Relaxed structures from a DFT study of Fe on Zr's site in free-standing monolayer 1T-ZrS2

They can include metastable forms and reference structures, such as a clean host or a free molecule. Learned potentials proposed many of the starting structures, and made any amorphous part.

A slab (FeS72Zr35, charge +2, net moment 2 μB), relaxed in r2SCAN+rVV10:
108
Lattice="22.0701 0 0 -11.035 19.1132 0 0 0 19" pbc="T T F"
S 9.197 13.738 7.936
S 12.87 13.74 7.93
S 5.66 1.137 7.973
S 16.409 1.136 7.962
S 0.004 4.23 7.965
S 3.721 4.229 8.045
S 18.352 4.228 8.031
S -1.838 7.431 8.024
S 1.847 7.431 8.034
S 11.032 10.531 8.02
S -7.387 17.018 8.021
S 7.389 17.015 8.023
S 11.035 17.171 7.985
S 1.731 0.915 8.081
S 20.341 0.914 8.078
S 7.386 4.235 8.149
S 14.682 4.232 8.137
S 5.542 7.419 8.083
S 9.203 7.389 8.115
S 12.863 7.388 8.105
S 16.53 7.418 8.064
S -3.679 10.627 8.056
S 0.006 10.631 8.066
S 3.685 10.627 8.072
S 7.356 10.612 8.066
S 14.712 10.613 8.051
S -5.521 13.818 8.055
S -1.834 13.818 8.087
S 1.843 13.816 8.094
S 5.524 13.815 8.068
S -3.664 17.02 8.116
S 0.003 17.014 8.146
S 3.668 17.014 8.118
S 9.21 1.071 8.175
S 12.86 1.07 8.172
S 11.034 4.227 8.184
Zr 3.886 0.136 9.199
Zr 18.183 0.137 9.188
Zr 9.253 15.819 9.249
Zr 12.818 15.819 9.246
Fe 0 0.084 9.294
Zr -1.824 3.162 9.392
Zr 1.823 3.158 9.401
Zr -3.654 6.369 9.449
Zr 0.001 6.356 9.449
Zr 11.036 12.667 9.407
Zr 3.655 6.367 9.467
Zr 14.703 6.389 9.548
Zr -5.504 9.541 9.483
Zr 5.506 9.54 9.503
Zr 9.194 9.536 9.509
Zr 12.879 9.537 9.498
Zr -1.834 9.555 9.487
Zr 1.837 9.554 9.497
Zr -7.333 12.713 9.49
Zr -3.677 12.743 9.5
Zr 0.001 12.732 9.533
Zr 3.679 12.743 9.515
Zr 7.335 12.711 9.505
Zr -5.538 15.929 9.49
Zr -1.84 15.906 9.54
Zr 1.843 15.905 9.545
Zr 5.543 15.929 9.498
Zr 11.036 0.001 9.614
Zr 9.203 3.195 9.642
Zr 12.869 3.195 9.64
Zr 5.543 3.263 9.587
Zr 16.527 3.264 9.573
Zr 7.369 6.389 9.566
Zr 11.036 6.363 9.603
Zr -3.609 19.096 9.614
Zr 3.61 19.095 9.608
S -0.003 1.964 10.723
S 3.649 2.024 10.841
S 18.421 2.027 10.828
S 11.038 14.8 10.77
S -7.471 14.929 10.847
S -1.823 5.242 10.873
S 1.817 5.241 10.881
S -3.669 8.475 10.914
S -0.003 8.457 10.909
S 3.668 8.474 10.931
S -5.535 11.689 10.932
S -1.852 11.668 10.943
S 5.538 11.69 10.949
S 9.215 11.692 10.903
S 12.863 11.691 10.895
S -3.726 14.872 10.948
S 7.476 14.932 10.856
S -5.646 18.11 10.875
S 5.65 18.116 10.872
S 7.325 2.116 11.025
S 14.751 2.118 11.017
S 5.477 5.324 10.986
S 9.185 5.329 11.044
S 12.894 5.331 11.037
S 16.595 5.326 10.969
S 7.349 8.513 10.971
S 11.04 8.524 10.974
S 14.727 8.512 10.954
S 1.85 11.668 10.952
S 0 14.853 10.982
S 3.728 14.876 10.958
S -10.016 17.969 10.967
S -1.852 18.024 11.04
S 1.856 18.027 11.039
S 10.017 17.967 10.963
S 11.038 2.113 11.07

A slab (FeS72Zr35, charge +2, net moment 4 μB), relaxed in r2SCAN+rVV10:
108
Lattice="22.0701 0 0 -11.035 19.1132 0 0 0 19" pbc="T T F"
S 20.2 0.95 7.596
S 16.459 1.087 7.708
S 18.343 4.255 7.677
S 0.155 4.186 7.823
S -1.855 7.432 7.765
S 1.924 7.414 7.849
S 0 10.621 7.801
S 5.549 13.748 7.836
S 1.829 13.796 7.812
S 7.38 16.884 7.76
S 3.641 16.981 7.786
S 12.813 1.079 7.877
S 14.676 4.256 7.861
S 16.53 7.429 7.859
S -3.715 10.64 7.861
S 3.726 10.594 7.858
S -1.884 13.83 7.887
S 9.246 13.773 7.943
S -0.06 17.008 7.891
S 9.122 1.075 8.026
S 3.774 4.233 8.009
S 10.986 4.254 7.986
S 5.574 7.414 7.974
S 9.185 7.427 8.03
S 12.842 7.446 7.96
S 7.395 10.6 7.951
S 11.035 10.644 8.022
S 14.681 10.645 7.963
S -5.567 13.882 8.02
S 7.317 4.22 8.103
S -3.774 17.012 8.056
S 11.132 17.016 8.127
S 12.87 13.948 8.167
S 5.344 0.992 8.314
S -7.454 17.13 8.375
S 1.451 0.938 8.724
Zr 20.14 3.201 8.935
Fe 10.493 18.907 9.028
Zr 7.228 19.089 9.007
Zr -0.027 6.418 9.148
Zr 16.509 3.178 9.24
Zr -1.844 9.576 9.23
Zr 1.83 9.579 9.238
Zr 1.817 15.912 9.249
Zr 5.481 15.897 9.186
Zr 3.623 19.092 9.231
Zr 12.86 3.185 9.349
Zr 14.708 6.372 9.33
Zr 18.377 6.39 9.251
Zr 16.54 9.565 9.329
Zr -3.687 12.731 9.35
Zr -0.014 12.749 9.256
Zr 3.661 12.741 9.258
Zr 9.151 15.848 9.34
Zr 1.995 3.461 9.425
Zr 11.044 6.378 9.44
Zr 3.757 6.486 9.408
Zr 5.543 9.591 9.376
Zr 12.876 9.553 9.43
Zr 7.354 12.722 9.368
Zr 14.694 12.747 9.438
Zr -1.846 15.922 9.373
Zr -0.021 19.101 9.369
Zr 9.213 3.19 9.49
Zr 7.385 6.375 9.513
Zr 9.213 9.561 9.461
Zr 11.062 12.745 9.489
Zr -3.68 19.107 9.502
Zr 5.576 3.159 9.631
Zr -5.503 15.894 9.572
Zr -9.154 15.97 9.915
Zr -7.313 18.987 10.097
S 0.212 1.596 10.317
S 18.506 2.084 10.503
S -1.811 5.162 10.544
S 5.563 18.066 10.601
S 9.152 18.141 10.587
S 14.772 2.088 10.705
S 16.608 5.257 10.694
S -3.633 8.444 10.7
S -0.012 8.46 10.653
S -1.811 11.64 10.718
S 1.828 11.675 10.693
S 0.031 14.836 10.734
S 3.678 14.873 10.677
S 7.287 14.909 10.749
S 1.88 18.024 10.725
S 11.09 2.097 10.84
S 12.924 5.285 10.81
S 1.773 5.415 10.81
S 14.756 8.463 10.799
S 3.637 8.554 10.794
S -5.476 11.63 10.809
S 5.48 11.715 10.777
S 9.227 5.314 10.92
S 5.488 5.385 10.932
S 7.333 8.537 10.88
S 11.052 8.492 10.884
S 9.149 11.698 10.869
S 12.883 11.657 10.899
S -3.612 14.804 10.87
S -1.785 18.015 10.858
S 7.407 2.114 10.992
S 3.591 2.281 11.033
S 10.863 14.858 10.959
S -7.265 14.746 11.05
S -5.341 17.958 11.16
S -9.057 17.885 11.404

A slab (FeS72Zr35, charge +2, net moment 2 μB), relaxed in r2SCAN+rVV10:
108
Lattice="22.0701 0 0 -11.035 19.1132 0 0 0 19" pbc="T T F"
S 1.669 0.96 8.147
S 20.404 0.96 8.147
S 5.479 1.054 8.057
S 9.186 1.058 8.065
S 12.888 1.057 8.065
S 16.595 1.053 8.057
S 0.003 4.225 8.062
S 3.654 4.212 8.059
S 7.349 4.239 8.07
S 11.037 4.244 8.071
S 14.724 4.239 8.069
S 18.419 4.212 8.057
S -1.836 7.414 8.061
S 1.841 7.414 8.062
S 5.512 7.42 8.066
S 9.197 7.43 8.071
S 12.877 7.43 8.071
S 16.562 7.42 8.065
S -3.68 10.613 8.058
S 0.003 10.609 8.052
S 3.684 10.613 8.059
S 7.363 10.626 8.065
S 11.037 10.626 8.069
S 14.71 10.626 8.064
S -5.529 13.808 8.059
S -1.842 13.804 8.051
S 1.846 13.804 8.052
S 5.532 13.81 8.06
S 9.213 13.839 8.057
S 12.86 13.839 8.056
S -7.373 16.997 8.059
S -3.689 16.994 8.059
S 0.002 16.991 8.058
S 3.694 16.994 8.06
S 7.377 16.997 8.061
S 11.037 17.185 8.147
Zr -1.836 3.18 9.502
Zr 1.839 3.181 9.506
Zr 5.515 3.181 9.51
Zr 9.197 3.184 9.508
Zr 12.878 3.184 9.507
Zr 16.56 3.179 9.51
Zr -3.676 6.367 9.501
Zr 0.002 6.362 9.494
Zr 3.68 6.367 9.502
Zr 7.36 6.367 9.509
Zr 11.037 6.368 9.514
Zr 14.715 6.366 9.508
Zr -5.516 9.553 9.5
Zr -1.836 9.553 9.494
Zr 1.839 9.552 9.495
Zr 5.519 9.553 9.501
Zr 9.2 9.554 9.508
Zr 12.874 9.555 9.507
Zr -7.355 12.739 9.5
Zr -3.676 12.741 9.492
Zr 0.002 12.738 9.486
Zr 3.68 12.739 9.494
Zr 7.359 12.739 9.5
Zr 11.036 12.746 9.509
Zr -9.193 15.925 9.501
Zr -5.519 15.928 9.49
Zr -1.838 15.923 9.492
Zr 1.841 15.923 9.493
Zr 5.522 15.927 9.493
Zr 9.197 15.927 9.504
Fe -11.031 19.108 9.499
Zr -7.355 19.111 9.499
Zr -3.675 19.11 9.502
Zr 0.003 19.111 9.501
Zr 3.682 19.11 9.501
Zr 7.361 19.109 9.502
S 0.001 1.921 10.856
S 3.663 2.109 10.943
S 7.346 2.113 10.942
S 11.037 2.116 10.942
S 14.728 2.114 10.941
S 18.41 2.111 10.942
S -1.823 5.269 10.946
S 1.826 5.27 10.948
S 5.507 5.298 10.943
S 9.193 5.303 10.949
S 12.881 5.303 10.949
S 16.567 5.299 10.941
S -3.672 8.481 10.936
S 0.001 8.483 10.933
S 3.676 8.481 10.937
S 7.355 8.494 10.943
S 11.037 8.497 10.949
S 14.719 8.494 10.942
S -5.523 11.687 10.935
S -1.838 11.678 10.929
S 1.841 11.678 10.93
S 5.526 11.687 10.936
S 9.198 11.693 10.941
S 12.876 11.692 10.941
S -7.379 14.895 10.945
S -3.685 14.868 10.931
S 0.002 14.863 10.929
S 3.688 14.868 10.932
S 7.383 14.894 10.946
S 11.038 14.883 10.942
S -1.849 18.049 10.936
S 1.852 18.049 10.936
S -9.367 18.148 10.854
S -5.556 18.053 10.944
S 5.558 18.054 10.946
S 9.37 18.147 10.856

A slab (FeS72Zr35, charge +2, net moment 2 μB), relaxed in r2SCAN+rVV10:
108
Lattice="22.0701 0 0 -11.035 19.1132 0 0 0 19" pbc="T T F"
S 18.349 4.219 7.833
S 0.148 4.264 7.919
S -1.856 7.452 7.912
S 20.348 0.773 8.001
S 16.525 1.023 8
S 14.705 4.212 8.044
S 16.54 7.412 7.989
S 1.917 7.454 7.984
S -3.708 10.646 7.995
S 3.712 10.63 8.023
S 14.691 10.622 8.04
S -0.004 10.651 7.974
S -1.874 13.845 8.049
S 1.825 13.828 8.031
S 5.524 13.793 8.048
S 9.202 13.784 8.05
S 7.353 16.902 8.019
S 12.845 1.047 8.103
S 11.018 4.225 8.13
S 3.792 4.271 8.081
S 5.58 7.437 8.079
S 9.201 7.41 8.125
S 12.862 7.408 8.069
S 7.38 10.611 8.067
S 11.029 10.599 8.079
S 12.847 13.841 8.101
S -5.565 13.861 8.077
S -0.039 17.01 8.1
S 3.657 16.982 8.056
S 11.02 17.022 8.116
S 9.134 1.064 8.172
S 7.347 4.224 8.196
S -3.747 17.037 8.154
S 5.357 1.031 8.323
S -7.435 17.144 8.27
S 1.385 1.065 8.667
Zr 20.184 3.172 9.058
Zr -0.031 6.429 9.292
Zr 16.548 3.143 9.442
Zr -3.679 6.373 9.387
Zr -1.848 9.583 9.389
Zr 1.826 9.595 9.401
Zr 16.543 9.551 9.44
Zr 7.358 19.073 9.354
Zr 12.88 3.172 9.534
Zr 2.015 3.497 9.502
Zr 14.727 6.349 9.471
Zr 3.759 6.511 9.503
Zr 9.215 9.547 9.546
Zr 12.881 9.535 9.501
Zr 5.542 9.6 9.503
Zr -3.695 12.742 9.473
Zr 7.342 12.718 9.502
Zr 11.038 12.711 9.522
Zr 14.688 12.726 9.502
Zr -0.017 12.761 9.451
Zr 3.659 12.754 9.459
Zr 9.139 15.833 9.503
Zr -1.866 15.93 9.537
Zr 1.815 15.924 9.506
Zr 5.487 15.916 9.482
Fe 10.812 18.73 9.5
Zr 3.679 19.084 9.503
Zr 7.358 0.003 9.618
Zr 9.22 3.192 9.617
Zr 7.396 6.379 9.606
Zr 11.058 6.366 9.556
Zr -5.553 15.905 9.56
Zr 12.84 15.905 9.646
Zr 0 19.104 9.566
Zr 5.579 3.19 9.709
Zr -7.347 19.069 9.936
S 0.226 1.734 10.336
S 18.565 2.135 10.729
S -1.787 5.154 10.676
S -3.648 8.443 10.833
S -0.017 8.474 10.809
S 14.786 2.113 10.928
S 16.627 5.273 10.851
S 1.799 5.421 10.924
S 14.748 8.472 10.907
S 3.65 8.552 10.927
S -5.518 11.649 10.904
S -1.852 11.655 10.876
S 1.815 11.674 10.881
S 5.498 11.698 10.938
S 12.876 11.66 10.949
S -0.018 14.844 10.938
S 3.665 14.852 10.926
S 5.564 18.049 10.9
S 9.229 18.056 10.887
S 11.071 2.114 11.012
S 9.224 5.322 11.033
S 12.925 5.3 10.958
S 5.495 5.387 11.021
S 7.348 8.531 10.984
S 11.06 8.496 10.976
S 9.181 11.681 10.957
S -7.379 14.826 11.004
S -3.708 14.843 10.962
S 10.96 14.819 10.984
S 7.335 14.863 10.955
S -9.512 18.01 10.993
S -1.855 18.033 11.016
S 1.852 18.036 10.966
S 7.378 2.12 11.092
S 3.617 2.259 11.081
S -5.527 18.002 11.167

A slab (FeS72Zr35, charge +2, net moment 6 μB), relaxed in r2SCAN+rVV10:
108
Lattice="22.0701 0 0 -11.035 19.1132 0 0 0 19" pbc="T T F"
S 1.915 0.944 7.754
S 3.712 4.248 7.814
S 5.575 1.056 7.893
S -0.139 4.241 7.923
S 1.849 7.437 7.901
S 0.004 10.627 7.929
S -1.823 13.803 7.944
S -7.348 16.918 7.919
S -3.647 16.974 7.933
S 9.242 1.063 7.978
S 7.369 4.239 7.957
S 11.059 4.244 8.029
S -1.903 7.433 7.958
S 5.517 7.428 7.957
S 9.207 7.434 8.004
S 12.877 7.425 8.047
S 16.517 7.424 8.024
S -3.704 10.61 7.961
S 3.703 10.639 7.967
S 7.368 10.634 8.019
S 11.033 10.623 8.034
S 14.697 10.606 8.002
S -5.525 13.773 7.954
S 1.875 13.826 7.992
S 12.861 13.778 8
S 0.047 16.997 7.997
S 12.93 1.065 8.07
S 14.734 4.229 8.113
S 18.309 4.242 8.06
S 5.552 13.857 8.062
S 9.189 13.871 8.126
S 10.984 16.927 8.056
S 3.743 17.011 8.092
S 16.701 1.017 8.283
S 7.415 17.14 8.292
S 20.613 1.039 8.676
Zr 1.89 3.176 9.059
Fe -10.515 18.837 9.126
Zr 0.022 6.407 9.298
Zr -7.286 19.076 9.283
Zr 5.535 3.157 9.364
Zr 9.199 3.181 9.427
Zr 3.678 6.371 9.375
Zr 7.347 6.36 9.4
Zr -1.83 9.577 9.365
Zr 1.845 9.571 9.359
Zr 5.527 9.558 9.42
Zr 16.526 9.591 9.443
Zr -3.664 12.743 9.383
Zr 3.692 12.738 9.446
Zr 14.71 12.735 9.438
Zr 0.016 12.752 9.385
Zr -9.168 15.885 9.432
Zr -5.49 15.905 9.36
Zr -1.816 15.921 9.39
Zr -3.647 19.094 9.366
Zr 14.724 0.004 9.531
Zr 12.855 3.19 9.514
Zr 20.074 3.443 9.524
Zr 11.018 6.373 9.47
Zr 14.681 6.373 9.525
Zr 18.319 6.476 9.476
Zr 9.189 9.55 9.461
Zr 12.857 9.558 9.478
Zr 7.383 12.748 9.493
Zr 11.02 12.744 9.482
Zr 1.859 15.93 9.47
Zr 0.014 19.104 9.457
Zr 16.499 3.169 9.635
Zr 5.534 15.909 9.563
Zr 9.204 15.981 9.733
Zr 7.344 19.036 10.01
S -0.249 1.678 10.361
S 3.556 2.128 10.678
S 1.806 5.167 10.682
S 7.315 2.105 10.825
S 5.476 5.27 10.805
S 0.011 8.479 10.789
S 3.646 8.451 10.816
S -1.827 11.677 10.822
S 1.827 11.652 10.838
S -3.666 14.86 10.824
S -5.512 18.049 10.787
S -1.852 18.034 10.849
S -9.133 18.078 10.783
S 10.997 2.113 10.906
S 9.159 5.296 10.873
S 12.844 5.317 10.945
S -1.794 5.421 10.919
S -3.656 8.544 10.882
S 7.333 8.466 10.867
S 11.021 8.49 10.911
S 14.718 8.526 10.916
S 5.497 11.642 10.89
S -5.493 11.695 10.868
S 9.202 11.656 10.926
S 12.896 11.681 10.904
S -0.01 14.844 10.857
S 3.656 14.831 10.931
S -7.31 14.867 10.858
S 1.818 18.034 10.929
S 14.664 2.121 11.01
S 16.554 5.38 10.967
S 7.321 14.801 11.018
S 11.141 14.837 10.964
S 18.411 2.268 11.085
S 5.407 17.984 11.139
S 9.149 17.914 11.246

A slab (FeS72Zr35, net moment 4 μB), relaxed in r2SCAN+rVV10:
108
Lattice="22.0701 0 0 -11.035 19.1132 0 0 0 19" pbc="T T F"
S 1.79 1.034 7.935
S 5.553 1.068 7.951
S 9.21 1.054 8.04
S -0.049 4.243 7.999
S 3.701 4.274 7.952
S 7.383 4.262 8.003
S 11.06 4.25 8.049
S 1.833 7.437 8.039
S 5.518 7.449 8.039
S 9.21 7.453 8.048
S -7.385 16.95 7.996
S -3.677 16.984 8.038
S 16.622 1.017 8.147
S 12.899 1.053 8.082
S 14.735 4.234 8.079
S 18.406 4.205 8.071
S -1.845 7.424 8.055
S 12.888 7.44 8.063
S 16.564 7.425 8.065
S -3.68 10.617 8.062
S -0.003 10.621 8.064
S 3.679 10.634 8.076
S 7.361 10.644 8.08
S 11.034 10.644 8.077
S 14.712 10.632 8.064
S -5.528 13.803 8.053
S -1.839 13.801 8.064
S 1.846 13.808 8.097
S 5.52 13.829 8.125
S 12.845 13.838 8.069
S 9.192 13.887 8.146
S 0.014 16.983 8.077
S 3.7 16.98 8.126
S 20.346 0.93 8.196
S 7.371 16.998 8.205
S 10.978 17.156 8.196
Zr 3.652 0.04 9.291
Zr 1.858 3.143 9.295
Zr 5.522 3.189 9.408
Zr 11.036 0.001 9.504
Zr 14.724 0.004 9.538
Zr -1.808 3.132 9.503
Zr 9.201 3.186 9.461
Zr 12.884 3.187 9.512
Zr 16.573 3.168 9.526
Zr -3.665 6.349 9.5
Zr 0.007 6.344 9.478
Zr 3.671 6.364 9.468
Zr 7.36 6.375 9.46
Zr 11.042 6.375 9.49
Zr 14.725 6.369 9.504
Zr -1.841 9.546 9.5
Zr 1.833 9.549 9.495
Zr -5.516 9.557 9.501
Zr 5.518 9.557 9.503
Zr 9.203 9.564 9.51
Zr 12.877 9.569 9.503
Zr -3.689 12.746 9.499
Zr -0.005 12.739 9.516
Zr 3.676 12.738 9.545
Zr 7.365 12.749 9.535
Zr -7.368 12.763 9.499
Zr 11.029 12.769 9.525
Zr -5.537 15.948 9.475
Zr -1.848 15.927 9.495
Zr 1.834 15.928 9.546
Zr -9.225 15.978 9.499
Fe -11.035 19.111 9.501
Zr -3.688 19.111 9.469
Zr 5.512 15.925 9.596
Zr 9.174 15.971 9.708
Zr 7.384 19.076 9.706
S 0.059 1.957 10.805
S 3.665 2.114 10.797
S -9.31 18.185 10.803
S 7.335 2.134 10.881
S 11.023 2.132 10.931
S 1.844 5.226 10.857
S -1.81 5.276 10.932
S 5.516 5.286 10.88
S 9.19 5.307 10.909
S 12.876 5.315 10.941
S 16.565 5.311 10.949
S -3.677 8.481 10.937
S 0.001 8.47 10.926
S 3.675 8.469 10.925
S 7.358 8.481 10.929
S 11.04 8.494 10.94
S 14.717 8.497 10.941
S -5.529 11.69 10.936
S -1.853 11.673 10.94
S 12.882 11.691 10.947
S -7.371 14.909 10.929
S -3.7 14.879 10.925
S -5.588 18.097 10.855
S -1.863 18.061 10.925
S 14.715 2.132 10.967
S 18.422 2.163 11.004
S 1.825 11.661 10.957
S 5.519 11.665 10.966
S 9.203 11.678 10.965
S -0.024 14.863 10.957
S 3.654 14.852 11.003
S 11.086 14.871 11.002
S 1.826 18.06 10.968
S 7.337 14.84 11.051
S 5.486 18.047 11.052
S 9.247 18.081 11.065

A slab (FeS72Zr35, net moment 2 μB), relaxed in r2SCAN+rVV10:
108
Lattice="22.0701 0 0 -11.035 19.1132 0 0 0 19" pbc="T T F"
S 5.489 1.049 8.038
S 3.653 4.229 8.038
S 7.351 4.244 8.039
S 11.037 4.243 8.043
S 14.722 4.243 8.045
S 9.193 7.437 8.042
S 12.88 7.436 8.045
S 11.035 10.628 8.045
S 1.678 0.97 8.119
S 9.188 1.05 8.055
S 12.886 1.049 8.06
S 16.592 1.042 8.061
S 20.389 0.963 8.138
S -0.008 4.247 8.056
S 18.423 4.221 8.051
S -1.832 7.426 8.077
S 1.83 7.428 8.074
S 5.503 7.433 8.055
S 16.569 7.43 8.059
S -3.673 10.622 8.076
S 0 10.618 8.083
S 3.673 10.624 8.077
S 7.352 10.635 8.059
S 14.719 10.634 8.059
S -5.52 13.814 8.077
S -1.839 13.804 8.083
S 1.84 13.805 8.085
S 5.52 13.817 8.081
S 9.2 13.849 8.061
S 12.866 13.845 8.051
S -7.362 16.982 8.056
S -3.687 16.984 8.074
S 0.002 16.982 8.077
S 3.691 16.985 8.082
S 7.367 16.995 8.081
S 11.028 17.177 8.141
Fe 0 0 9.497
Zr 3.626 0.002 9.467
Zr 7.338 -0.001 9.496
Zr 11.035 0 9.501
Zr 14.733 0.002 9.505
Zr 18.444 -0.001 9.524
Zr -1.813 3.14 9.497
Zr 1.815 3.141 9.47
Zr 5.499 3.175 9.47
Zr 9.19 3.183 9.478
Zr 12.879 3.183 9.483
Zr 16.569 3.175 9.477
Zr -3.668 6.354 9.5
Zr 0.002 6.35 9.522
Zr 3.669 6.356 9.495
Zr 7.352 6.367 9.479
Zr 11.036 6.371 9.477
Zr 14.719 6.368 9.484
Zr -5.517 9.556 9.501
Zr -1.839 9.55 9.52
Zr 1.838 9.551 9.519
Zr 5.518 9.557 9.501
Zr 9.197 9.562 9.483
Zr 12.873 9.564 9.484
Zr -3.684 12.747 9.519
Zr 0 12.742 9.526
Zr 3.683 12.745 9.523
Zr -7.365 12.758 9.501
Zr 7.367 12.757 9.502
Zr 11.032 12.764 9.478
Zr -5.535 15.941 9.521
Zr -1.845 15.93 9.519
Zr 1.844 15.93 9.523
Zr 5.533 15.938 9.528
Zr -9.222 15.971 9.498
Zr 9.217 15.974 9.528
S 0.007 1.936 10.854
S 3.667 2.117 10.914
S 7.344 2.128 10.918
S 11.034 2.131 10.925
S 14.724 2.129 10.927
S 18.399 2.129 10.939
S -1.831 5.267 10.947
S 1.836 5.263 10.937
S 5.515 5.296 10.918
S 9.194 5.308 10.917
S 12.875 5.309 10.92
S 16.555 5.298 10.924
S -3.683 8.479 10.944
S 3.684 8.478 10.942
S 7.363 8.49 10.925
S 11.035 8.495 10.92
S 14.708 8.492 10.927
S -5.534 11.684 10.944
S 5.533 11.681 10.945
S 9.205 11.686 10.926
S 12.866 11.688 10.924
S -7.39 14.895 10.947
S 11.043 14.868 10.94
S -5.56 18.072 10.937
S -1.851 18.064 10.942
S 1.848 18.064 10.946
S 9.357 18.145 10.875
S -9.356 18.152 10.854
S 0 8.484 10.956
S -1.844 11.677 10.958
S 1.843 11.677 10.96
S -3.687 14.871 10.956
S -0.001 14.871 10.96
S 3.686 14.87 10.962
S 7.383 14.885 10.959
S 5.549 18.065 10.959

A slab (FeS72Zr35, net moment 6 μB), relaxed in r2SCAN+rVV10:
108
Lattice="22.0701 0 0 -11.035 19.1132 0 0 0 19" pbc="T T F"
S 7.353 4.245 8.036
S 11.034 4.242 8.033
S 14.718 4.245 8.033
S 18.41 4.243 8.05
S 9.191 7.436 8.033
S 12.878 7.436 8.032
S 11.035 10.624 8.034
S 1.783 1.029 8.083
S 5.505 1.049 8.053
S 9.193 1.049 8.055
S 12.878 1.049 8.053
S 16.566 1.048 8.051
S 20.29 1.028 8.085
S 3.66 4.242 8.053
S 0.001 4.252 8.064
S -1.828 7.435 8.078
S 1.829 7.435 8.079
S 5.505 7.437 8.054
S 16.566 7.437 8.052
S -3.668 10.625 8.078
S 0.001 10.621 8.09
S 3.669 10.624 8.078
S 7.347 10.628 8.054
S 14.723 10.629 8.053
S -5.51 13.813 8.08
S -1.837 13.804 8.091
S 1.837 13.803 8.09
S 5.511 13.814 8.078
S 9.191 13.823 8.052
S 12.88 13.823 8.052
S -7.353 16.987 8.065
S -3.682 16.98 8.08
S 0 16.979 8.078
S 3.683 16.979 8.078
S 7.355 16.988 8.064
S 11.034 17.057 8.085
Zr 3.607 0.001 9.501
Zr 7.331 0.001 9.502
Zr 11.035 0 9.501
Zr 14.74 0.001 9.5
Zr 18.463 0 9.5
Zr -1.804 3.124 9.5
Zr 1.803 3.123 9.503
Zr 5.496 3.174 9.466
Zr 9.189 3.181 9.475
Zr 12.881 3.181 9.473
Zr 16.574 3.174 9.465
Zr -3.665 6.349 9.499
Zr 0 6.346 9.535
Zr 3.665 6.349 9.501
Zr 7.349 6.368 9.475
Zr 11.035 6.371 9.465
Zr 14.721 6.368 9.471
Zr -1.84 9.549 9.527
Zr 1.84 9.548 9.528
Zr -5.517 9.556 9.5
Zr 5.518 9.557 9.501
Zr 9.196 9.565 9.473
Zr 12.875 9.566 9.473
Zr -3.686 12.746 9.528
Zr 0.001 12.742 9.536
Zr 3.686 12.745 9.526
Zr -7.369 12.764 9.501
Zr 7.37 12.764 9.499
Zr 11.034 12.768 9.467
Zr -5.539 15.941 9.536
Zr -1.846 15.932 9.528
Zr 1.845 15.933 9.527
Zr 5.537 15.94 9.535
Zr -9.231 15.987 9.501
Zr 9.228 15.991 9.503
Fe -11.032 19.11 9.499
S -0.001 2.057 10.917
S 3.681 2.125 10.938
S 7.352 2.135 10.924
S 11.036 2.135 10.923
S 14.718 2.134 10.921
S 18.388 2.127 10.936
S -1.845 5.291 10.949
S 1.844 5.292 10.95
S 5.524 5.3 10.923
S 9.199 5.311 10.911
S 12.873 5.31 10.91
S 16.545 5.301 10.92
S -3.688 8.485 10.947
S 3.688 8.485 10.948
S 7.367 8.49 10.924
S 11.035 8.493 10.91
S 14.704 8.489 10.922
S -5.531 11.677 10.948
S 5.531 11.677 10.947
S 9.207 11.679 10.922
S 12.863 11.678 10.922
S 7.375 14.871 10.949
S 11.036 14.861 10.937
S -9.253 18.086 10.918
S -1.842 18.065 10.948
S 1.843 18.065 10.947
S 5.531 18.065 10.948
S 9.252 18.085 10.919
S 0 8.49 10.967
S -1.843 11.678 10.968
S 1.845 11.678 10.968
S -7.375 14.871 10.95
S -3.682 14.868 10.968
S 0.001 14.872 10.968
S 3.682 14.868 10.966
S -5.531 18.065 10.95
